RPBE//rev-vdW-DF2 run on MoCl₄ adsorbed on Si-terminated Mo₃Si(110) precovered with 14.8 H per nm², cell cross-section 1.35 nm^2 (remark: the same calculation in rev-vdW-DF2 missed its lab check on clean surfaces; an adsorbed state may be short-lived; it may split as it lands) finished: change in adsorption energy from the clean surface (positive if weaker) = 0.42 eV
r2SCAN run on zinc blende SiGe (F-43m), Ag atom occupying a Si lattice site (Ag_Si), alloy with ordered site occupancy, spin-only moment 1 μ_B at charge state 0, 2 μ_B at charge state -1 (remark: the spin is unsure; such values missed their lab check) finished: relaxation energy (charge 0, from the geometry of charge -1) = 0.04 eV, Huang Rhys factor (charge 0, from the geometry of charge -1) = 3.6, effective phonon energy (charge 0, along the 0/-1 configuration coordinate) = 11 meV, relaxation energy (charge -1, from the geometry of charge 0) = 0.06 eV, Huang Rhys factor (charge -1, from the geometry of charge 0) = 7.3, effective phonon energy (charge -1, along the 0/-1 configuration coordinate) = 8 meV
PBEsol run on monoclinic (P21/c) Hf0.5Zr0.5O2 with Ho on 18.8% of the cation sites and compensating vacancies on 4.69% of the O sites, stress-free, one quasi-random Hf13Zr13Ho6O61 cell (remark: not checked against measurements) finished: shortest edge of the pseudocubic cell = 5.183 Å, middle edge of the pseudocubic cell = 5.212 Å, longest edge of the pseudocubic cell = 5.324 Å
PBE0-D3(BJ)/SMD//B3LYP-D4 run on aqueous cleavage of the Si-Si bond of Si(NH2)3-SiH3 (a cluster model of silicon-rich nitride) by water, extra explicit H2O: 3, medium: pure water, mechanism: associative (remark: this method missed its lab check) finished: Gibbs energy of the reactant complex relative to the separated reactants (25 °C) = 3.9 kJ/mol, Gibbs energy of the first transition state relative to the separated reactants (Si-O forms and H transfer, 25 °C) = 70.2 kJ/mol, Gibbs energy of the first intermediate relative to the separated reactants (adduct, 25 °C) = -9.9 kJ/mol, Gibbs energy of the second transition state relative to the separated reactants (Si-Si breaks, 25 °C) = 40.2 kJ/mol, Gibbs energy of the second intermediate relative to the separated reactants (with the bond broken and a new group on the center, 25 °C) = 16.3 kJ/mol, Gibbs energy of the third transition state relative to the separated reactants (H transfer, 25 °C) = 23.0 kJ/mol
r²SCAN-D4//ωB97X-D3(BJ) run on the reactant complex of the gas-phase abstraction Ru(Me-amd)2(CO)2 + CH3 → Ru(CH3NC(CH2)NCH3)(Me-amd)(CO)2 + CH4, doublet; Me-amd: N,N'-dimethylacetamidinate (remark: not checked against measurements) finished: enthalpy at 298 K relative to the separated reactants = -5.3 kJ/mol
r2SCAN run on am-Ga₂O₃, O atom (bonded to 2 Ga; 2.00 Å from the defect) at interstitial H (charge -1; as a hydroxyl; nearest metals Ga at 2.4 Å, Ga at 2.6 Å, Ga at 3.0 Å, Ga at 3.4 Å and Ga at 3.4 Å) (remark: such values missed their lab check; a learned potential made the glass; metals trap two of the electrons; includes a lasting rearrangement of the glass) finished: quadrupole coupling C_Q of ¹⁷O = 4.88 MHz, field-gradient asymmetry η = 0.83
r2SCAN run on amorphous gallium zinc oxide with an atomic Ga:Zn ratio of 1:1, Ga atom (bonded to 4 O; 3.84 Å from the defect) at an O vacancy (charge +2; the missing O was bonded to 1 Ga and 3 Zn; nearest metals Ga at 2.2 Å, Zn at 2.7 Å, Zn at 2.8 Å, Zn at 2.8 Å and Zn at 3.1 Å) (remark: not checked against measurements; a learned potential made the glass; includes a lasting rearrangement of the glass; without the cell's charged background, about 0.2 eV higher per unit of positive charge; with the core hole its sign may differ) finished: initial-state Ga 1s binding-energy shift (relative to its element's mean in the defect-free film) = 0.19 eV, initial-state Ga 1s binding-energy shift (relative to the same atom without the defect) = 0.20 eV
PBEsol on HSE06 geometries run on rutile (titanium(IV) oxide), Mo atom occupying a Ti lattice site (Mo_Ti), charge 0, spin 1, about C2h symmetry, nucleus: Ti with 6 O at 1.93 to 2.00 Å, 3.59 Å from the atom with the most spin, mean of 2 alike (remark: not checked against measurements) finished: quadrupole coupling eQVzz/h of ⁴⁷Ti = -15.5 MHz
r²SCAN+rVV10 run on wurtzite GaN with Be on 4.17% of the cation sites and Ge on 4.17% of the cation sites, stress-free, one quasi-random Ga44Be2Ge2N48 cell, uniform polarization reversal through the layered hexagonal structure (remark: this method missed its lab check; real films switch at far lower fields) finished: intrinsic coercive field from the path's steepest slope (forward) = 38.0 MV/cm, intrinsic coercive field from the path's steepest slope (backward) = 38.1 MV/cm
harmonic transition-state theory on optB88-vdW//rev-vdW-DF2 run on the reaction SiH3CH3* → SiH2CH3* + H* on Si-terminated TaSi2(10-12) precovered with 7.9 CH3 per nm², 1.53 nm² cell (remark: the same calculation in rev-vdW-DF2 missed its lab check on clean surfaces' barriers; the surface itself rearranges; the layer rearranges into a lower form than its reference; an adsorbed state may be short-lived; the layer has a lower arrangement that the search missed; counts from the reactant's rearranged layer; the top may be too high, as its layer is in a higher form than the reactant's; only an estimate, as no saddle converged) finished: log10 of the forward rate constant in s⁻¹ (200 °C) = 10.4, log10 of the forward rate constant in s⁻¹ (300 °C) = 10.8, log10 of the forward rate constant in s⁻¹ (400 °C) = 11.1
r²SCAN+rVV10 run on β-PbF2(111), reaction Pb(OCH3)* + F* + Si(CH3)3(OCH3)(g) → Pb(OCH3)2* + SiF(CH3)3(g) at a top Pb atom (originally bonded to 7 F), 1.35 nm² cell (remark: not checked against measurements; may include a rearrangement of the surface) finished: reaction energy of the ligand's uptake = 0.12 eV
harmonic transition-state theory on RPBE//rev-vdW-DF2 run on reaction Al(acac)(CH₃)* → Al(acac)* + CH₃* on Rh(100), acac: acetylacetonate finished: log10 of the forward rate constant in s⁻¹ (200 °C) = 3.2, log10 of the forward rate constant in s⁻¹ (300 °C) = 4.7, log10 of the forward rate constant in s⁻¹ (400 °C) = 5.8, log10 of the backward rate constant in s⁻¹ (300 °C, per site at unit coverages) = 8.9
HSE06 on r²SCAN+rVV10 geometries run on wurtzite GaN co-doped with Mg (16.7% of cation sites) and Hf (16.7% of cation sites), (0001) film, ε_xx = ε_yy = +2%, single SQS cell (Ga₃₂Mg₈Hf₈N₄₈), lowest unconstrained switching pathway found, 48 f.u. switched (remark: not checked against measurements) finished: switching barrier = 76.4 meV per formula unit
detailed balance with unit sticking on r²SCAN+rVV10//rev-vdW-DF2 run on SiF₃N(CH₃)₂ on the Si-terminated (111) surface of C54-phase TiSi₂ (remark: the same calculation in rev-vdW-DF2 missed its lab check on binding energies) finished: log10 of the desorption rate constant in s⁻¹ (400 °C) = 12.8
r2SCAN run on amorphous In-Ga-Zn oxide (In:Ga:Zn = 1:2:1), O atom (bonded to 1 In, 1 Ga and 2 Zn; 2.78 Å from the defect) at an O vacancy holding one H (charge -1; as H on metal; the missing O was bonded to 1 In, 1 Ga and 1 Zn; nearest metals In at 1.6 Å, Zn at 1.9 Å, Ga at 2.1 Å, Ga at 3.1 Å and Ga at 3.3 Å) (remark: not checked against measurements; a learned potential made the glass; it may ionize in a larger cell; metals trap two of the electrons, and in HSE06 such forms are almost never as stable as charge +1; includes a lasting rearrangement of the glass; without the cell's charged background, about 0.2 eV higher per unit of positive charge; with the core hole its sign may differ) finished: initial-state O 1s binding-energy shift (relative to its element's mean in the defect-free film) = 0.30 eV, initial-state O 1s binding-energy shift (relative to the same atom without the defect) = 0.17 eV
DD-RSH-CAM run on BN (F-43m), Li on B's site finished: zero phonon line (electron capture at charge -1) = 4.37 eV, relaxation energy (electron capture at charge -1) = 0.62 eV, mean phonon energy (electron capture at charge -1) = 136 meV, lower bound on the Huang Rhys factor (electron capture at charge -1) = 4.6, classical barrier to nonradiative capture (electron capture at charge -1) = 5.69 eV, emission peak if radiative (electron capture at charge -1) = 3.75 eV
HSE06 run on hydrogen interstitial (H_i) in the vicinity of the SiO₂–4H-SiC(11-20) interface, within amorphous SiO₂, 0.1 Å off interface 1, attached to 1 C in charge state q = +1, to 2 Si in charge state q = -1 (remark: one site in one model; its depth differs with its charge; this method missed its lab check) finished: transition level above valence band of 4H-SiC (0/-1) = 2.36 eV, transition level below conduction band of 4H-SiC (0/-1) = 0.78 eV, transition level above valence band of amorphous SiO2 (0/-1) = 4.76 eV, transition level below conduction band of amorphous SiO2 (0/-1) = 2.71 eV
optB88-vdW//rev-vdW-DF2 run on the reaction Si2Cl6* → 2 SiCl3* on Si-terminated NiSi2(111) precovered with 5.2 CH2CHCH2 per nm², 1.15 nm² cell (remark: the same calculation in rev-vdW-DF2 missed its lab check on clean surfaces' barriers; the surface itself rearranges; the layer has a lower arrangement that the search missed; the barrier may be too high, as the path starts above the reactants' lowest state; the layer rearranges into a higher form than its reference, and a lower one may exist; the search may have missed a lower arrangement of the layer; the barrier may be too low, as DFT didn't follow the whole path) finished: activation barrier from the adsorbed reactant = 6.85 eV
HISS run on β-trisilicon tetranitride (P6₃/m), Hf atom occupying a Si lattice site complexed with a C atom occupying a Si lattice site (Hf_Si–C_Si), M_tot = 1 μ_B at q = +1, M_tot = 0 μ_B at q = 0, metastable state at q = 0 (remark: such values missed their lab check) finished: relaxation energy (charge +1, from the geometry of charge 0) = 1.04 eV, Huang Rhys factor (charge +1, from the geometry of charge 0) = 22, effective phonon energy (charge +1, along the +1/0 configuration coordinate) = 41 meV, relaxation energy (charge 0, from the geometry of charge +1) = 1.09 eV, Huang Rhys factor (charge 0, from the geometry of charge +1) = 22, effective phonon energy (charge 0, along the +1/0 configuration coordinate) = 44 meV
LDA on r²SCAN+rVV10 geometries run on free-standing α-Al₂O₃(0001) thin film (corundum, R-3c, 7 cation layers), clean 2×2 slab cell, 1 In replacing Al per 78 Å² cell, dopants in the surface cation layer, indices w.r.t. the 4.8 × 4.8 × 13.0 Å cell (remark: the same calculation in r2SCAN+rVV10 missed its lab check) finished: segregation energy from the film's middle (negative if favorable) = -0.675 eV per In
HSE06 run on oxygen vacancy with incorporated nitrogen near the interface between amorphous HfO₂ and the amorphous In₂O₃ beneath it, within non-crystalline In₂O₃, 2.4 Å from interface no. 1 (remark: one site in one model) finished: net spin moment (charge state +5) = 0.00 μB, length of the N atom's shortest bond, to O (charge state +5) = 1.236 Å, intrinsic atomic orbital (IAO) charge of the N atom (charge state +5) = 0.38 e
r2SCAN run on As dangling bond with three Ga back bonds close to the interface of HfO₂ on (110) GaAs, 1.2 Å into the GaAs from interface 2, the lower (110) face of GaAs against HfO2, total charge 0, reaction: among the atoms of As• + HCl, a step that breaks As-H, Hf-Cl and Hf-Cl and forms As-Cl, Hf-H and Hf-H (remark: one path at one site in one model; a more direct path may be much lower; not checked against measurements) finished: energy of the transition state relative to the neutral dangling bond alone and HCl in the gas = 1.66 eV
RPBE//rev-vdW-DF2 run on elementary step Hf(NH)F₄* → Hf(NH)F₃* + F* at the Hf/N-terminated (100) surface of HfN (remark: this method puts whole depositions too far uphill) finished: reaction energy (each species adsorbed separately) = 0.51 eV
HSE06-D3//r²SCAN+rVV10 run on AlHMe2 adsorbed on bare monoclinic HfO2(-111), molecularly adsorbed at 0.76 per nm² (remark: not checked against measurements; counts from the monomer, though the vapour can be largely dimers) finished: adsorption energy (negative if bound) = -2.91 eV
r²SCAN-D4/SMD//B3LYP-D4 run on oxidation of the Si-H bond in the SiGe cluster model SiH(GeH₃)(OH)-H by aqueous peracetic acid, reactants plus 3 explicit H2O, etchant conc. 1 M, multistep oxidative route (remark: this method missed its lab check) finished: Gibbs energy barrier at 25 °C (largest rise from the reactants or any minimum reached first) = 55.7 kJ/mol, log10 of the Eyring rate per bond in s⁻¹ (25 °C, 1 mol/L of etchant) = 3.0
transition-state theory on RPBE//r²SCAN+rVV10 run on InN (10-10) surface, otherwise clean, reaction C2H5* + H* → C2H6(g) (recombinative desorption) at two bonded surface atoms (In-C2H5 and N-H), periodic surface cell, 1.61 nm² (remark: r2SCAN+rVV10 missed its lab check on barriers) finished: log10 of the rate constant of crossing the barrier in s⁻¹ (400 °C) = -3.2, log10 of the rate constant of crossing the barrier in s⁻¹ (550 °C) = -0.2, log10 of the rate constant of crossing the barrier in s⁻¹ (700 °C) = 1.9
rev-vdW-DF2 run on phosphorus ingress at the Al/Ir-terminated (110) face of IrAl, areal density 2.0 P nm⁻², inward hop from the lowest-energy on-surface site to the lowest-energy site between 2.15 and 4.3 Å deep (remark: not checked against measurements; a whole plane shifted sideways, so it may depend on the slab's size; a lower route may have been missed; the saddle leads to a state with a displaced host atom) finished: overall barrier (without zero-point energy) = 5.97 eV
HSE06 on r²SCAN geometries run on amorphous In-Ga-Zn-O (In:Ga:Zn = 1:1:2), In atom (neighbours O at 2.10, 2.11, 2.12, 2.39 and 2.48 Å; nearest metal Ga at 2.92 Å; 2.01 Å from the defect) at an O vacancy with one H 4.0 Å away (charge 0; as H on metal; the missing O was bonded to 2 In and 2 Zn; the metals nearest to the vacant site are Ga at 1.8 Å, In at 2.0 Å, Zn at 2.1 Å, Zn at 2.8 Å and Zn at 3.3 Å) (remark: a learned potential made the glass; this form is never the stable one in HSE06) finished: net s spin on the atom (in its PAW sphere) = 0.027 electrons, net p spin on the atom (in its PAW sphere) = 0.023 electrons, net d spin on the atom (in its PAW sphere) = 0.008 electrons
r²SCAN+rVV10 on rev-vdW-DF2 geometries run on Al(111) (clean surface), ordered monolayer of the thiol C10H5F17S (R-SH → RS* + ½ H2, R = 1H,1H,2H,2H-perfluorodecyl), 1-molecule cell, 2.9 molecules/nm² (remark: not checked against measurements) finished: work function of the uncoated surface = 4.13 eV
r²SCAN+rVV10 on r²SCAN geometries run on elemental ruthenium (Ru) (P6₃/mmc), cleavage fracture on a (0001) plane decorated with Pt_Ru substitutional defects, Γ_Pt = 3.95 nm⁻² (1 per 4 primitive 2D cells), cell charge q = 0, cleaved between atomic planes spaced by 2.13 Å (remark: not checked against measurements) finished: relaxed work of separation (both faces together) = 6.03 J/m²
PBEsol run on rock salt AlN with Sr on 12.5% of the cation sites and Ti on 12.5% of the cation sites, stress-free, one quasi-random Al36Sr6Ti6N48 cell (remark: the same calculation in r2SCAN+rVV10 missed its lab check) finished: energy relative to the wurtzite phase = 278.0 meV per formula unit
RPBE on r²SCAN geometries run on OsAl (Pm-3m), Cd diffusion by exchange with a vacancy, occupying the Os lattice site, associated with a missing Os atom (remark: not checked against measurements; an upper bound; activation energies built on it missed their lab check) finished: migration barrier (in all three dimensions) = 2.89 eV, top of the highest hop in which the guest moves (above the lowest guest-vacancy pair) = 1.66 eV